PBEsol ΔSCF on r²SCAN+rVV10 geometries gives a C atom (bonded to 2 H, C and Al; C-C 1.53 Å, C-Al 2.01 Å) of intact adsorbed AlEt3 on hydroxylated monoclinic ZrO2(-111), with 4.5 bridging OH per nm² (coverage 0.75 per nm²) (remark: not checked against measurements; a bond of the surface opens) a C 1s CLS (ref. C bonded to 2 H, C and Al in AlEt3 gas) of -1.66 eV.
r²SCAN ΔSCF on r²SCAN+rVV10 geometries gives a C atom (in C7H8OSi; bonded to H and 2 C; one of 5 alike) of the adsorbed product of the step O-H* + O-SiPh(OMe)2* → (O)2SiPh(OMe)* + MeOH (earlier: SiPh(OMe)3 binds at O-H and loses OMe as MeOH) on amorphous SiO2 with 4.1 OH per nm² (coverage 0.69 per nm²) (remark: not checked against measurements; one small patch, and a learned potential made the glass; the surface is metastable, as it has a lower form; the product may have lower forms) a core-level C 1s binding-energy shift (relative to C bonded to H and 2 C in gaseous SiPh(OMe)3, a mean over 2 such atoms) of 0.20 eV, an initial-state part of the C 1s shift (relative to C bonded to H and 2 C in gaseous SiPh(OMe)3, a mean over 2 such atoms) of 0.70 eV and a final-state (screening) part of the C 1s shift (relative to C bonded to H and 2 C in gaseous SiPh(OMe)3, a mean over 2 such atoms) of -0.50 eV.
r²SCAN ΔSCF on r²SCAN+rVV10 geometries predicts that a C atom (in C9H17N2Zr; bonded to H, 2 C and Zr; one of 5 alike) of reacted ZrCp(NMe2)3 (split into C9H17N2Zr (on Mo and O) and C2H6N (on Mo)) on O(2×1)/Mo(110) with threefold-hollow adsorption at θ_O = 0.5 (0.89 nm⁻² coverage) (remark: not checked against measurements; other products may be lower) has a core-level C 1s binding-energy shift (relative to C bonded to H, 2 C and Zr in gaseous ZrCp(NMe2)3, after adding the adsorbate-free surface's work function) of 0.17 eV.
HSE06 ΔSCF on r²SCAN+rVV10 geometries predicts that a C atom (in C8H12Pt; bonded to 3 H and Pt; C-Pt 2.00 Å) of reacted Pt(MeCp)Me3 (split into C9H15Pt (on N and Si) and H (on N)) on bare β-Si3N4(0001) (coverage 0.67 per nm²) (remark: not checked against measurements; the surface is metastable, as it has a lower form; other products may be lower) has a core-level C 1s binding-energy shift (relative to C bonded to 3 H and Pt in gaseous Pt(MeCp)Me3) of 1.17 eV.
r²SCAN ΔSCF predicts that B_N-C_N in hexagonal boron nitride (at the measured lattice, charge +1, atom: C with 4 B at 1.47 to 1.71 Å, part of the defect) (remark: such values missed their lab check) has a C 1s BE shift referenced to the carbon-on-nitrogen defect with charge -1 of 5.75 eV, an initial-state contribution to the C 1s core-level shift relative to substitutional C on the N site in charge state -1 of 6.34 eV and a final-state screening term in ΔE_B(C 1s) relative to C_N(q = -1) of -0.59 eV.
HSE06 ΔSCF on r²SCAN+rVV10 geometries predicts that a C atom (in C9H17N2Zr; bonded to H, 2 C and Zr; one of 5 alike) of reacted ZrCp(NMe2)3 (split into C9H17N2Zr (on Al and N) and C2H6N (on Al)) on bare AlN(10-10) (coverage 0.59 per nm²) (remark: not checked against measurements; other products may be lower) has a C 1s XPS binding-energy shift vs. the C with H, 2 C and Zr neighbors in gas-phase CpZr(NMe2)3 of 0.31 eV.
PBEsol ΔSCF on r²SCAN+rVV10 geometries predicts that a C atom (bonded to 3 H and N; one of 8 alike) of intact adsorbed Zr(NMe2)4 on bare Rh(111) (coverage 1.01 per nm²) (remark: not checked against measurements) has a core-level C 1s binding-energy shift (relative to C bonded to 3 H and N in gaseous Zr(NMe2)4, a mean over 8 such atoms, after adding the adsorbate-free surface's work function) of -0.33 eV.
PBEsol ΔSCF on r²SCAN+rVV10 geometries predicts that a C atom (bonded to O and Mo, and to 2 Si and Ti of the surface; one of 2 alike) of intact adsorbed Mo(CO)6 on bare (001) surface of C54-TiSi2 (0.64 nm⁻² coverage) (remark: not checked against measurements; the thin slab distorts; the surface is metastable, as it has a lower form; at best metastable, as a reacted form is lower) has a C 1s core-level shift (work function of the adsorbate-free surface added) with respect to C bound to O and Mo in gaseous molybdenum hexacarbonyl of -5.11 eV.
r²SCAN ΔSCF on r²SCAN+rVV10 geometries predicts that a C atom (bonded to 2 F, and to O and Hf of the surface) of intact adsorbed CF2 on hydroxylated monoclinic HfO2(-111) surface (2.3 terminal OH/nm², 2.3 bridging OH/nm²) (0.76 nm⁻² coverage) (remark: not checked against measurements; at best metastable, as a reacted form is lower; a bond of the surface opens) has a XPS chemical shift of C 1s vs. C bonded to 2 F in CF2(g) of -4.43 eV, an initial-state term of ΔE_B(C 1s) relative to C attached to 2 F in CF2 gas of -1.13 eV and a core-hole screening part of the C 1s CLS relative to C coordinated to 2 F in an isolated CF2 molecule of -3.30 eV.
HSE06 ΔSCF on r²SCAN+rVV10 geometries gives a C atom (in C5H7O2; bonded to 3 H and C; one of 2 alike) of reacted acetylacetone (enol) (split into C5H7O2 (on In) and H (on O)) on OH-terminated bixbyite In2O3(111) with a bridging OH density of 3.4 nm⁻² (0.56 nm⁻² coverage) (remark: not checked against measurements; other products may be lower) a C 1s chemical shift relative to C bonded to 3 H and C in gas-phase Hacac, mean of 2 such atoms of -1.64 eV.
HSE06 ΔSCF on r²SCAN+rVV10 geometries gives a C atom (in C3H8AlO2; bonded to H, O and 2 C) of the adsorbed product of the step O-AlMe(OiPr)* + H2O → O-Al(OH)(OiPr)* + CH4 (earlier: AlMe2(OiPr) monomer binds at O-H and loses Me as CH4) on am-Ta2O5 with a surface OH concentration of 4.7 per nm² (0.79 nm⁻² coverage) (remark: not checked against measurements; one small patch, and a learned potential made the glass; the surface is metastable, as it has a lower form; the product may have lower forms) a C 1s XPS chemical shift vs. C bonded to H, O and 2 C in gaseous dimethylaluminium isopropoxide of -1.12 eV.
r²SCAN ΔSCF on r²SCAN+rVV10 geometries predicts that a C atom (bonded to 3 H and Ga; C-Ga 2.01 Å; one of 2 alike) of intact adsorbed GaMe3 on bare (110) face of GaAs (0.74 nm⁻² coverage) (remark: not checked against measurements; at best metastable, as a reacted form is lower) has a ΔE_B(C 1s) relative to gas-phase TMGa (C bound to 3 H and Ga) of -1.45 eV, an initial-state effect on the C 1s BE shift relative to the C atom bonded to 3 H and Ga in GaMe3 vapor of 0.63 eV and a relaxation part of the C 1s core-level binding-energy shift relative to C with 3 H and Ga neighbors in isolated gas-phase GaMe3 of -2.08 eV.
HSE06 ΔSCF on r²SCAN+rVV10 geometries predicts that a C atom (in C4H13AlNO; bonded to 3 H and N; one of 2 alike) of the adsorbed product of the step O-AlH2(NEtMe2)* + H2O → O-AlH(OH)(NEtMe2)* + H2 (earlier: AlH3(NEtMe2) binds at O-H and loses H as H2) on α-Al2O3 (0001) (hydroxylated, bridging OH: 15.3 nm⁻²) (0.73 nm⁻² coverage) (remark: not checked against measurements; the product may have lower forms) has a core-level C 1s binding-energy shift (relative to C bonded to 3 H and N in gaseous AlH3(NEtMe2)) of -2.20 eV.
PBEsol ΔSCF on HSE06 geometries gives a C atom (bonded to 3 Si at 1.77 to 1.78 Å; 2.1 Å from the defect's centre; 5.9 Å into the 4H-SiC from the interface at the C face (000-1) of 4H-SiC) at a Si vacancy (charge -3; spin moment 1 μB; 3.8 Å into the 4H-SiC from the interface at the C face (000-1) of 4H-SiC) in a stack of SiO2/4H-SiC (polar faces) (remark: atoms' shifts narrowly missed their lab check; one small model of the interface; the mean of any spin-split line) a C 1s core-level shift (CLS) referenced to the same atom in the defect-free cell of -2.89 eV.
PBEsol ΔSCF on r²SCAN+rVV10 geometries gives a C atom (bonded to 3 H and O; one of 4 alike) of intact adsorbed Hf(OMe)4 on NH-terminated TiN(111) (1 ML of NH on the sites of the next N layer) (1.08 nm⁻² coverage) (remark: not checked against measurements; an idealized termination; the hole is probably overscreened in this small cell) a core-level C 1s binding-energy shift (relative to C bonded to 3 H and O in gaseous Hf(OMe)4, after adding the adsorbate-free surface's work function) of -3.20 eV.
PBEsol ΔSCF on r²SCAN geometries predicts that Tc on Si's site in 4H-SiC in P63mc (4H polytype, charge -1, on the Si site with 4 C at 1.89 to 1.90 Å, atom: C with 3 Si at 1.86 Å and 1 Tc at 2.02 Å, 2.0 Å from the defect) (remark: such values missed their lab check) has a C 1s core-level shift relative to the same site in the perfect crystal of -0.69 eV and a C 1s XPS chemical shift vs. the mean of all carbon sites in the defect-free crystal of -0.66 eV.